DFT results

fluorinated m-ZrO2(-111), F areal density 18.0 × 10¹⁴ cm⁻², reaction Zr* + 4 F* + CH3CN(g) → Zr vacancy + ZrF4(CH3CN)(g) at a top Zr atom (originally bonded to 6 F; already out on the surface, 6.4 Å from its lattice site), in a rebuilt form of the surface, 1.33 nm² cell by rev-vdW-DF2//r2SCAN+rVV10 (remark: not checked against measurements; the surface has many rebuilt forms, and lower ones may exist; the surface is metastable, as it has a lower form) -> overall reaction energy per atom removed 1.30 eV
HfF4(-111), reaction Hf* + 4 F* + 4 Si(CH3)3(OCH3)(g) → Hf vacancy + Hf(OCH3)4(g) + 4 SiF(CH3)3(g) at a top Hf atom (originally bonded to 6 F), 1.78 nm² cell by HSE06-D3(BJ)//r2SCAN+rVV10 (remark: r2SCAN+rVV10 missed its lab check on which materials etch) -> overall reaction energy per atom removed 2.46 eV
amorphous ZrF4, reaction Zr* + 4 F* + 3 Ga(NMe2)3(g) → Zr vacancy + ZrF(NMe2)3(g) + 3 GaF(NMe2)2(g) at a top Zr atom (originally bonded to 6 F), 1.39 nm² cell by RPBE//r2SCAN+rVV10 (remark: r2SCAN+rVV10 missed its lab check on which materials etch; one site of one small amorphous model) -> overall reaction energy per atom removed 2.45 eV
GaF3(s) (space group R-3c), etch reaction GaF3(s) + 2 CH3SH(g) → GaF(SCH3)2(g) + 2 HF(g) by RPBE//r2SCAN+rVV10 (remark: only r2SCAN+rVV10 has a lab check's verdict) -> overall reaction energy per atom removed 0.79 eV
α-AlF3(01-12) with an added AlF3 monomer, reaction Al* + 3 F* + CH3COOH(g) → AlF2(CH3COO)(g) + HF(g) at the added Al atom (originally bonded to 5 F), 1.92 nm² cell by HSE06-D3(BJ)//r2SCAN+rVV10 (remark: r2SCAN+rVV10 missed its lab check on which materials etch) -> overall reaction energy per atom removed 2.69 eV